Task: estimate the r²SCAN+rVV10 result for the PtSn2 (110) [Fm-3m]/SnO2 (100) [P4_2/mnm] interface.
Answer: shortest distance across the interface 2.05 angstrom and interface dipole potential -1.82 eV

Task: estimate the r²SCAN+rVV10 result for the RuB2 (100) [Pmmn]/KErS2 (0001) [R-3m] interface.
Answer: shortest distance across the interface 3.02 angstrom and interface dipole potential 3.18 eV

Task: estimate the r²SCAN+rVV10 result for the MoO2 (10-1) [P2_1/c]/Cu2SiS3 (010) [Cc] interface.
Answer: shortest distance across the interface 1.62 angstrom and interface dipole potential 0.84 eV

Task: estimate the r²SCAN+rVV10 result for the CdS (100) [F-43m]/Si (100) [Fd-3m] interface.
Answer: shortest distance across the interface 2.15 angstrom and interface dipole potential 1.30 eV

Q: What does r²SCAN+rVV10 give for the V2GaC (0001) [P6_3/mmc]/Ge (111) [Fd-3m] interface?
A: The shortest distance across the interface is 2.48 angstrom and the interface dipole potential is -0.02 eV.

Q: What does r²SCAN+rVV10 give for the La10Si8O3 (10-10) [P6/mmm]/SrNb2O6 (101) [P2_1/c] interface?
A: The shortest distance across the interface is 2.03 angstrom and the interface dipole potential is -1.65 eV.

Task: estimate the r²SCAN+rVV10 result for the TiSi2 (010) [Cmcm]/ZnTiO3 (10-14) [R-3] interface.
Answer: shortest distance across the interface 2.04 angstrom and interface dipole potential -0.51 eV

Q: What does r²SCAN+rVV10 give for the CuAl2 (110) [I4/mcm]/MoTe2 (0001) [P6_3/mmc] interface?
A: The shortest distance across the interface is 2.86 angstrom and the interface dipole potential is 0.21 eV.